DFT (r2SCAN) run on Mn4Al11 (space group P-1) finished: wavelength of the reflectance dip = 510 nm, dip reflectance = 50 %
r2SCAN+rVV10 run on BeNaRbCl4 (space group P2_1/m) finished: average Bader volume per Rb atom = 27.7 Å^3, average Bader volume per Na atom = 9.6 Å^3, average Bader volume per Be atom = 1.8 Å^3, average Bader volume per Cl atom = 32.8 Å^3
r2SCAN + spin-orbit coupling run on C4H6ClN3O4 (space group P21/c) finished: energy separation of the spin-split valence bands = 0.00 meV, valence-band spin-splitting constant = 0.00 eV Å, conduction band spin-splitting energy = 0.00 meV, conduction-band spin-splitting coefficient α = 0.00 eV Å
r2SCAN+U run on NpCoCa2O6 (space group P2_1/c) finished: calculated smallest direct gap = 2.33 eV, calculated SOC-corrected band gap = 2.10 eV